{"formula": "a-In-Ga-O (cation ratio In:Ga = 2:1)", "case": "O atom (bonded to 1 In and 2 Ga at 1.89 to 2.03 Å), defect-free, quenched sample 7", "xc": "LAK on r2SCAN geometries", "remark": "such values missed their lab check; a learned potential made the glass; the sign means little, as η is near 1", "quadrupole coupling C_Q of ¹⁷O [MHz]": 3.96}
{"formula": "atomic H adsorbed on Ir(211) precovered with 2.2 hfac per nm²", "case": "1.82 nm² cell, hfac: hexafluoroacetylacetonate", "xc": "RPBE//rev-vdW-DF2", "remark": "the same calculation in rev-vdW-DF2 missed its lab check on clean surfaces", "formation energy (against H2(g)) [eV]": -0.39}
{"formula": "reaction of SiH2I2 with PH3 to form PH2SiHI2 and H2 in the gas phase", "xc": "ωB97M-V//ωB97X-D3(BJ)", "Eckart tunneling factor at the highest transition state (100 °C)": 15, "Eckart tunneling factor at the highest transition state (200 °C)": 3.7, "Eckart tunneling factor at the highest transition state (300 °C)": 2.3, "Eckart tunneling factor at the highest transition state (400 °C)": 1.8}
{"formula": "a-InGaZnO (In:Ga:Zn = 2:1:1)", "case": "O atom (bonded to 2 In, 1 Ga and 1 Zn; 3.30 Å from the defect) at an O vacancy holding two H (charge 0; as two H on metals; the missing O was bonded to 1 In, 2 Ga and 1 Zn; nearest metals Ga at 1.7 Å, Zn at 1.8 Å, In at 2.2 Å, Ga at 3.1 Å and In at 3.7 Å)", "xc": "HSE06 on r2SCAN geometries", "remark": "such values missed their lab check; a learned potential made the glass", "quadrupole coupling C_Q of ¹⁷O [MHz]": 2.34}
{"formula": "product complex of the gas-phase abstraction Co(acac)2 + OH → Co(CH3C(O)CHC(CH2)O)(acac) + H2O", "case": "quintet; acac: acetylacetonate", "xc": "ωB97M-V//ωB97X-D3(BJ)", "remark": "not checked against measurements", "enthalpy at 298 K relative to the separated reactants [kJ/mol]": -122.6}
{"formula": "HfN", "sg": "Fm-3m", "case": "interstitial Ar, Ar takes a site of N and pushes that atom out, under 1 bar of Ar, if no compound forms", "xc": "r2SCAN+rVV10 on rescaled r2SCAN geometries", "remark": "not checked against measurements; the small cell strains the interstitial, raising its energy", "log10 of the solubility in Ar atoms per host atom (100 °C)": -192.7, "log10 of the solubility in Ar atoms per host atom (400 °C)": -109.8, "log10 of the solubility in Ar atoms per host atom (800 °C)": -71.4}
{"formula": "monoclinic Ga2O3", "case": "complex formed by F at the O position and Zn at the Ga position, in its lowest form at each charge", "xc": "HSE06", "remark": "the supercell may bias an open shell's anisotropy; not checked against measurements", "slope of the formation energy with tensile biaxial strain in the (001) plane (charge +1, Fermi level at the valence band top) [meV/%]": -125, "slope of the formation energy with tensile strain under uniaxial stress along [100] (charge +1, Fermi level at the valence band top) [meV/%]": -44}
{"formula": "amorphous Al2O3 film on amorphous InGaZn4O7", "case": "O atom (bonded to 2 Al at 1.78 to 1.92 Å and 2 Zn at 2.02 to 2.15 Å; 2.7 Å from the defect's centre; 0.2 Å into the amorphous Al2O3 from the interface) at an O vacancy with added F (charge +1; 2.1 Å into the amorphous Al2O3 from the interface) in a stack", "xc": "HSE06 ΔSCF", "remark": "atoms' shifts narrowly missed their lab check; one small model of the interface", "core-level O 1s binding-energy shift (relative to the mean line inside the amorphous Al2O3 without the defect) [eV]": 0.30}
{"formula": "gas-phase abstraction reaction of O atoms with B(CH3)3 to give B(CH2)(CH3)2 and OH", "xc": "PBE0-D3(BJ)//ωB97X-D3(BJ)", "remark": "the same calculation in ωB97M-V missed its lab check on activation energies", "activation enthalpy at 298 K (from separated reactants, triplet path) [kJ/mol]": -5.4}
{"formula": "hexagonal La2O3", "case": "complex formed by Si at the La position and a vacant O site, charge 0, spin 1/2, on the O site with 4 La at a mean 2.39 Å, about Cs symmetry, nucleus: O with 1 Si at 1.71 Å and 3 La at 2.57 to 2.68 Å, 4.36 Å from the atom with the most spin, mean of 2 alike", "xc": "HSE06", "remark": "this charge is never the stable one", "isotropic ¹⁷O hyperfine coupling a [MHz]": -4.67, "axial ¹⁷O hyperfine coupling b (A∥ = a + 2b) [MHz]": -0.47, "quadrupole coupling eQVzz/h of ¹⁷O [MHz]": -2.97, "field-gradient asymmetry η": 0.16, "net spin on the atom (in its Voronoi cell) [electrons]": 0.004, "net p spin on the atom (in its PAW sphere) [electrons]": 0.002}
{"formula": "the reaction CH3C(CH3)CH3* → CH3C(CH2)CH3* + H* on Al/Ru-terminated RuAl(110)", "xc": "r2SCAN+rVV10//rev-vdW-DF2", "remark": "not checked against measurements; the slab's lower magnetic state isn't used", "reaction energy (each species adsorbed separately) [eV]": -0.86}
{"formula": "a-Ga-Zn-O (cation ratio Ga:Zn = 5:1)", "case": "Ga atom (bonded to 4 O; 3.08 Å from the defect) at an O vacancy (charge 0; the missing O was bonded to 2 Ga and 1 Zn; nearest metals Ga at 1.2 Å, Ga at 1.6 Å, Zn at 2.5 Å, Ga at 3.1 Å and Ga at 3.3 Å)", "xc": "HSE06 on r2SCAN geometries", "remark": "such values missed their lab check; a learned potential made the glass", "quadrupole coupling C_Q of ⁷¹Ga [MHz]": -15.6}
{"formula": "the Σ3 (112)[1-10] symmetric tilt grain boundary in bcc W", "case": "pulled along its normal at 0 K with the lateral lattice held, 20-site bicrystal 2.7 Å across at its narrowest with boundaries 13 Å apart, 450 eV cutoff, strain counted from the clean bicrystal's length, tension positive", "xc": "PBEsol", "normal stress (at 18% strain) [GPa]": 46.2, "normal stress (at 21% strain) [GPa]": 48.4, "normal stress (at 22.5% strain) [GPa]": 49.3, "normal stress (at 23.25% strain) [GPa]": 49.6}
{"formula": "a free-standing (110) film of 4 cation layers cut from rutile (P42/mnm) GeO2", "case": "2×1 cell, with 2 NH3 taken up on each face per 36 Å² cell", "xc": "LDA on r2SCAN+rVV10 geometries", "remark": "not checked against measurements", "surface energy (mean of both faces, relative to the crystal and free NH3 at 0 K) [J/m2]": -0.40, "energy relative to the bulk rutile (P42/mnm) phase and free NH3 at 0 K [meV per cation]": -112.5, "energy change from the bare film (per NH3 taken up, negative if favorable) [eV]": -1.876}
{"formula": "the reaction Al(C2H5)3* → Al(C2H5)2* + C2H5* on Al/Sc-terminated Al3Sc(111) precovered with 5.2 C2H5 per nm²", "case": "1.16 nm² cell", "xc": "optB88-vdW//rev-vdW-DF2", "remark": "the same calculation in rev-vdW-DF2 missed its lab check on clean surfaces' barriers; the layer rearranges into a higher form than its reference, and a lower one may exist", "activation barrier from the adsorbed reactant [eV]": 2.06, "energy of the transition state relative to the gas-phase reactant [eV]": 1.16}
{"formula": "shorted FeCAP made of (001)-oriented Pca21 Hf0.5Zr0.5O2 and (111)-oriented, nitrogen-terminated TiN electrodes", "case": "10 cation planes thick, ordered alloy, rock-salt TiN strained to fit the film, abrupt single-domain model, polarization counted from cubic fluorite", "xc": "LDA on r2SCAN+rVV10 geometries", "remark": "the same calculation in r2SCAN+rVV10 missed its lab check; an electrode reconstructed; includes any change in the interface's bonding", "change in the electron barrier on polarization switching (pointing away from the electrode minus toward it) [eV]": -1.52}
{"formula": "a-Ga-Zn-O (cation ratio Ga:Zn = 1:5)", "case": "O atom (bonded to 2 Ga and 2 Zn; 3.27 Å from the defect) at an O vacancy holding one H (charge -1; as H on metal; the missing O was bonded to 1 Ga and 2 Zn; nearest metals Ga at 1.5 Å, Zn at 1.5 Å, Zn at 1.9 Å, Zn at 3.1 Å and Zn at 3.2 Å)", "xc": "HSE06 on r2SCAN geometries", "remark": "such values missed their lab check; a learned potential made the glass; it may ionize in a larger cell; metals trap two of the electrons, and in HSE06 such forms are almost never as stable as charge +1; the sign means little, as η is near 1", "quadrupole coupling C_Q of ¹⁷O [MHz]": 1.45}
{"formula": "a-La2Hf2O7", "case": "reaction La-O + H2O → La-OH + H-O of one molecule with one La-O bond, at one 2.42 Å bond picked for a low transition state, with the attacked La bonded to 6 O, and the leaving O to 1 Hf and 2 La at angles of 104° and 131° to the bond", "xc": "PBE0-D3(BJ) on r2SCAN+rVV10 geometries", "remark": "not checked against measurements; a learned potential made the glass; other bonds change too; the search is unsure in glasses with a metal; the energy may include a settling of the glass", "energy of the molecule beside the bond before it reacts (relative to the free gas and the empty glass) [eV]": -1.01}
{"formula": "Si3≡C• adatom over a second-layer C near the polar-face SiO2/4H-SiC interface", "case": "0.5 Å into the amorphous SiO2 from interface 1, the Si face, (0001), of 4H-SiC against SiO2, total charge +1, reaction: among the atoms of C-H + H on an anion, a step that breaks C-H and C-H and forms C-C, Si-C and H-H", "xc": "r2SCAN", "remark": "one path at one site in one model; a more direct path may be much lower; more than one step, with one saddle converged; the same calculation in HSE06 missed its lab check", "energy of the transition state relative to the neutral dangling bond alone, H2 in the gas and a hole at the valence edge of 4H-SiC [eV]": -1.07}
{"formula": "bare Ru(0001)", "case": "one impact of a neutral 75 eV Ar atom, incident along the normal, aimed at a point 0.1 Å from the highest Ru atom, on a line that passes 0.10 Å from Ru at the top and 1.48 Å from Ru 2.0 Å below the top, slab at 0 K, depths below the host's highest atom, negative above it", "xc": "r2SCAN molecular dynamics", "remark": "one trajectory, not a mean", "kinetic energy of the projectile (at 22.7 fs) [eV]": 13.96, "kinetic energy of the projectile (at 29.4 fs) [eV]": 17.69, "kinetic energy of the projectile (at 36.4 fs) [eV]": 18.35, "kinetic energy of the projectile (at 43.3 fs) [eV]": 18.46, "kinetic energy of the projectile (at 50.2 fs) [eV]": 18.46}
{"formula": "InGaZnO4", "sg": "P2/m", "case": "N on O's site next to W on In's site, Ga and Zn ordered in rows, charge +1, spin 1/2, on the In site with 6 O at a mean 2.19 Å and the O site with 1 Ga and 3 In at a mean 2.15 Å, about Cs symmetry, nucleus: O with 1 W at 2.02 Å, 1 Zn at 2.04 Å and 2 In at 2.22 to 2.23 Å, 2.02 Å from the atom with the most spin, mean of 2 alike", "xc": "HSE06", "remark": "sensitive to the k-mesh", "principal ¹⁷O hyperfine value (smallest in size) [MHz]": 0.90, "principal ¹⁷O hyperfine value (middle in size) [MHz]": 2.13, "principal ¹⁷O hyperfine value (largest in size) [MHz]": -11.2, "core-polarization part of the isotropic ¹⁷O hyperfine coupling [MHz]": 1.15}
{"formula": "the aqueous oxidation of the Ge-Ge bond of Ge(OH)F2-GeH3 (a cluster model of germanium) by peracetic acid", "case": "3 further explicit waters, etchant at 1 mol/L, multistep oxidation", "xc": "ωB97M-V/C-PCM//B3LYP-D4", "remark": "this method missed its lab check; B3LYP-D4 and ωB97M-V disagree, so the saddle may be misplaced; ωB97M-V's barriers for Ge and SiGe are far above those from measured etch rates", "Gibbs energy barrier at 25 °C (largest rise from the reactants or any minimum reached first) [kJ/mol]": 99.7, "log10 of the Eyring rate per bond in s⁻¹ (25 °C, 1 mol/L of etchant)": -4.7}
{"formula": "reaction [Hf(C2H4NO2)2(OH)2(H2O)](aq) ⇌ [Hf(C2H4NO2)2(OH)3]⁻(aq) + H⁺(aq)", "case": "ligand, in any protonation state: glycinate", "xc": "r2SCAN-D4/SMD//B3LYP-D4 with no outer waters and a literature proton hydration energy", "remark": "the same calculation in ωB97M-V/SMD missed its lab check; the method's mean absolute error on like measurements is 4.0 log units", "pKa at 25 °C": 5.8}
{"formula": "Si", "case": "complex formed by interstitial F and interstitial O, net spin 1 μB at charge 0 and 0 μB at charge -1, in a metastable form at charge 0", "xc": "HSE06", "remark": "one charge is never the lowest (negative U); such barriers missed their lab check, and real ones can be far lower", "classical capture barrier from the configuration-coordinate curves (electron capture at charge 0) [eV]": 0.12}